CdZnS2 [I-42d]
functional: Stillinger-Weber (force field)
arithmetic mean of the Voigt and Reuss shear moduli: 34.01 GPa
Young's modulus (Voigt–Reuss–Hill average): 88.10 GPa
C11: 110.8 GPa
C12: 54.62 GPa
C13: 51.94 GPa
C33: 107.5 GPa

Ir₃CoSi₄ [#6]
functional: MACE-MPA-0 (machine-learned potential)
arithmetic mean of the Voigt and Reuss shear moduli: 87.88 GPa
Young's modulus (Voigt–Reuss–Hill average): 228.1 GPa
Poisson's ratio (Voigt–Reuss–Hill average): 0.298
v_L (polycrystal): 5.208 km s⁻¹
shear sound speed (polycrystalline): 2.794 km s⁻¹
elastic Debye temperature θ_D: 387.4 K

ReCaH₉ [#194]
functional: PET-OMat-S+D3(BJ) (machine-learned potential)
arithmetic mean of the Voigt and Reuss shear moduli: 16.17 GPa
Young's modulus (Voigt–Reuss–Hill average): 43.00 GPa
C11: 79.50 GPa
C12: 18.52 GPa
C13: 22.93 GPa
C33: 92.76 GPa

NaCl-type GaN
functional: WC
arithmetic mean of the Voigt and Reuss shear moduli: 152.1 GPa
Young's modulus (Voigt–Reuss–Hill average): 373.6 GPa
C11: 351.8 GPa
C12: 167.4 GPa
C44: 212.8 GPa
observed: GaN (P63mc): shear modulus 120 GPa (isotropic average), Young's modulus 308 GPa (single crystal)

AlBNAs [#25]
functional: PET-OMat-S (machine-learned potential)
arithmetic mean of the Voigt and Reuss shear moduli: 49.44 GPa
Young's modulus (Voigt–Reuss–Hill average): 130.2 GPa
Poisson's ratio (Voigt–Reuss–Hill average): 0.317
v_L (polycrystal): 6.617 km s⁻¹
shear sound speed (polycrystalline): 3.427 km s⁻¹
elastic Debye temperature θ_D: 492.1 K

SnZnO₃ [#12]
functional: rigid-ion Morse (force field)
arithmetic mean of the Voigt and Reuss shear moduli: 55.35 GPa
Young's modulus (Voigt–Reuss–Hill average): 147.8 GPa

GaScY₆N₈ [#10]
functional: PET-MAD-S 1.6 (machine-learned potential)
arithmetic mean of the Voigt and Reuss shear moduli: 98.54 GPa
Young's modulus (Voigt–Reuss–Hill average): 244.8 GPa

Al₂Ga₄P₃As₃ [#8]
functional: PET-OMat-S (machine-learned potential)
arithmetic mean of the Voigt and Reuss shear moduli: 43.04 GPa
Young's modulus (Voigt–Reuss–Hill average): 107.0 GPa
Poisson's ratio (Voigt–Reuss–Hill average): 0.242
Vickers hardness (empirical model): 6.499 GPa
v_L (polycrystal): 5.594 km s⁻¹
shear sound speed (polycrystalline): 3.261 km s⁻¹

Hg₂Cd₃S₃Se₂ [#160]
functional: Stillinger-Weber (force field)
arithmetic mean of the Voigt and Reuss shear moduli: 30.06 GPa
Young's modulus (Voigt–Reuss–Hill average): 77.07 GPa
C11: 102.5 GPa
C12: 38.39 GPa
C13: 35.59 GPa
C33: 106.1 GPa

MgS [Fm-3m], on the lattice of MgSe
functional: DFT-r2SCAN
arithmetic mean of the Voigt and Reuss shear moduli: 33.48 GPa
Young's modulus (Voigt–Reuss–Hill average): 78.91 GPa
C11: 64.42 GPa
C12: 29.15 GPa
C44: 51.35 GPa

Ni₆GeSi₂ [#189]
functional: MACE-MPA-0 (machine-learned potential)
arithmetic mean of the Voigt and Reuss shear moduli: 75.81 GPa
Young's modulus (Voigt–Reuss–Hill average): 201.1 GPa
C11: 314.7 GPa
C12: 164.7 GPa
C13: 154.6 GPa
C33: 209.4 GPa

CdSe [#216], using the CdS cell parameters
functional: PET-OMAD-S (machine-learned potential)
arithmetic mean of the Voigt and Reuss shear moduli: 6.51 GPa
Young's modulus (Voigt–Reuss–Hill average): 19.07 GPa
C11: 94.94 GPa
C12: 89.84 GPa
C44: 11.94 GPa
Poisson's ratio (Voigt–Reuss–Hill average): 0.465
observed: CdSe (F-43m): Young's modulus 53 GPa (film, on GaSb (211)B substrate, nanoindentation); unstrained CdSe (P63mc): shear modulus 15.3 GPa, Poisson's ratio 0.37

GaAl5P5N [Cm]
functional: PET-OMat-S (machine-learned potential)
arithmetic mean of the Voigt and Reuss shear moduli: 50.20 GPa
Young's modulus (Voigt–Reuss–Hill average): 126.3 GPa

Al₄PAs₃ [#8]
functional: PET-MAD-S 1.6 (machine-learned potential)
arithmetic mean of the Voigt and Reuss shear moduli: 41.69 GPa
Young's modulus (Voigt–Reuss–Hill average): 104.4 GPa
Poisson's ratio (Voigt–Reuss–Hill average): 0.253
Vickers hardness (empirical model): 6.295 GPa
v_L (polycrystal): 6.102 km s⁻¹
shear sound speed (polycrystalline): 3.510 km s⁻¹

Ag2HfWO6 [C2]
functional: PET-OMat-S (machine-learned potential)
arithmetic mean of the Voigt and Reuss shear moduli: 15.74 GPa
Young's modulus (Voigt–Reuss–Hill average): 43.35 GPa
Poisson's ratio (Voigt–Reuss–Hill average): 0.378
v_L (polycrystal): 3.472 km s⁻¹
shear sound speed (polycrystalline): 1.540 km s⁻¹
elastic Debye temperature θ_D: 201.8 K

Y3PbC [Pm-3m], on the lattice of La3PbC
functional: PET-MAD-S 1.6 (machine-learned potential)
arithmetic mean of the Voigt and Reuss shear moduli: 41.05 GPa
Young's modulus (Voigt–Reuss–Hill average): 91.61 GPa
C11: 87.74 GPa
C12: 15.73 GPa
C44: 44.82 GPa
Poisson's ratio (Voigt–Reuss–Hill average): 0.116

ZnLi [#227]
functional: PET-OMat-S (machine-learned potential)
arithmetic mean of the Voigt and Reuss shear moduli: 23.58 GPa
Young's modulus (Voigt–Reuss–Hill average): 59.25 GPa
C11: 54.57 GPa
C12: 33.46 GPa
C44: 40.05 GPa
Poisson's ratio (Voigt–Reuss–Hill average): 0.256

Ni₂TiSrSb₂ [#160]
functional: PET-OMat-S (machine-learned potential)
arithmetic mean of the Voigt and Reuss shear moduli: 41.58 GPa
Young's modulus (Voigt–Reuss–Hill average): 104.4 GPa
C11: 140.7 GPa
C12: 46.88 GPa
C13: 41.97 GPa
C33: 105.4 GPa

RuTiSr₂O₆ [#127]
functional: MACE-MPA-0 (machine-learned potential)
arithmetic mean of the Voigt and Reuss shear moduli: 66.24 GPa
Young's modulus (Voigt–Reuss–Hill average): 174.6 GPa
max. Γ phonon freq. (computed cell): 763.9 cm⁻¹
relative energy vs. I4/m ordering: 5.653 meV per atom
Poisson's ratio (Voigt–Reuss–Hill average): 0.318
v_L (polycrystal): 6.638 km s⁻¹

Cd2AsI [P3m1]
functional: SevenNet-0 (machine-learned potential)
arithmetic mean of the Voigt and Reuss shear moduli: 6.12 GPa
Young's modulus (Voigt–Reuss–Hill average): 16.44 GPa
C11: 45.43 GPa
C12: 26.82 GPa
C13: 5.59 GPa
C33: 17.95 GPa

InSc₆N₇ [#71]
functional: PET-MAD-S 1.6 (machine-learned potential)
arithmetic mean of the Voigt and Reuss shear moduli: 150.5 GPa
Young's modulus (Voigt–Reuss–Hill average): 359.1 GPa

TiMoCN [P3m1]
functional: PET-MAD-S 1.6 (machine-learned potential)
arithmetic mean of the Voigt and Reuss shear moduli: 150.9 GPa
Young's modulus (Voigt–Reuss–Hill average): 380.9 GPa
C11: 490.7 GPa
C12: 178.7 GPa
C13: 134.2 GPa
C33: 529.1 GPa

Na₂KBN₂ [#139]
functional: PET-OMat-S (machine-learned potential)
arithmetic mean of the Voigt and Reuss shear moduli: 10.37 GPa
Young's modulus (Voigt–Reuss–Hill average): 28.81 GPa
C11: 80.74 GPa
C12: 14.71 GPa
C13: 28.73 GPa
C33: 88.69 GPa

HgCdSeTe [#156]
functional: MACE-MPA-0 (machine-learned potential)
arithmetic mean of the Voigt and Reuss shear moduli: 12.97 GPa
Young's modulus (Voigt–Reuss–Hill average): 34.80 GPa
C11: 55.38 GPa
C12: 30.73 GPa
C13: 23.79 GPa
C33: 62.14 GPa

K₂Ge₂PSb [#156]
functional: PET-MAD-S 1.6 (machine-learned potential)
arithmetic mean of the Voigt and Reuss shear moduli: 18.73 GPa
Young's modulus (Voigt–Reuss–Hill average): 47.14 GPa
C11: 64.63 GPa
C12: 22.77 GPa
C13: 19.47 GPa
C33: 45.12 GPa

InS [#160]
functional: PBE+D3(BJ)
arithmetic mean of the Voigt and Reuss shear moduli: 17.20 GPa
Young's modulus (Voigt–Reuss–Hill average): 43.31 GPa
C11: 75.99 GPa
C12: 24.92 GPa
C13: 13.71 GPa

HgSrBr₃ [#161]
functional: PET-MAD-S 1.6 (machine-learned potential)
arithmetic mean of the Voigt and Reuss shear moduli: 6.40 GPa
Young's modulus (Voigt–Reuss–Hill average): 17.72 GPa
C11: 31.24 GPa
C12: 21.80 GPa
C13: 22.60 GPa
C33: 33.44 GPa

TiSiC₂ [#156]
functional: DFT-PBEsol
arithmetic mean of the Voigt and Reuss shear moduli: 80.56 GPa
Young's modulus (Voigt–Reuss–Hill average): 212.0 GPa
C11: 345.2 GPa
C12: 112.7 GPa
C13: 111.6 GPa

TiSc₂BaO₆ [#44]
functional: rigid-ion Morse (force field)
arithmetic mean of the Voigt and Reuss shear moduli: 60.87 GPa
Young's modulus (Voigt–Reuss–Hill average): 159.0 GPa
Poisson's ratio (Voigt–Reuss–Hill average): 0.306
v_L (polycrystal): 6.744 km s⁻¹
shear sound speed (polycrystalline): 3.564 km s⁻¹
elastic Debye temperature θ_D: 506.3 K

TiSiO₄ [#216]
functional: DFT-PBEsol
arithmetic mean of the Voigt and Reuss shear moduli: 25.50 GPa
Young's modulus (Voigt–Reuss–Hill average): 71.26 GPa
C11: 138.5 GPa
C12: 104.6 GPa
C44: 33.50 GPa

α-AlF₃ [#167]
functional: PET-OMat-S+D3(BJ) (machine-learned potential)
arithmetic mean of the Voigt and Reuss shear moduli: 62.75 GPa
Young's modulus (Voigt–Reuss–Hill average): 125.0 GPa
C11: 109.4 GPa
C12: -40.85 GPa
C13: 31.72 GPa
C33: 171.6 GPa

AlCoMnTa [#216]
functional: PET-OMat-S (machine-learned potential)
arithmetic mean of the Voigt and Reuss shear moduli: 125.5 GPa
Young's modulus (Voigt–Reuss–Hill average): 313.3 GPa
C11: 379.6 GPa
C12: 120.4 GPa
C44: 122.9 GPa
Poisson's ratio (Voigt–Reuss–Hill average): 0.247